Calculated properties

r²SCAN+rVV10 predicts that one Ne atom in porous organosilicate glass (SiCOH) with two methyl groups to three Si (modelled as Si27C18O45H54) (remark: not checked against measurements; the glass is a bond-switching model) has an insertion energy at the most favorable site (from the gas phase, negative when bound, median across 5 cells) of -0.11 eV and a ZPE-corrected solution energy at the most stable site (relative to the free gas, negative if bound, median of 5 cells) of -0.11 eV.
r²SCAN on r²SCAN+rVV10 geometries predicts that one CH4 molecule in amorphous SiO2 (remark: not checked against measurements; a learned potential made the glass) has an insertion energy at the most favorable site (from the gas phase, negative when bound, median across 5 cells) of -0.08 eV.